LaGaAl3 in I4mm; r2SCAN; formation energy -0.47 eV/atom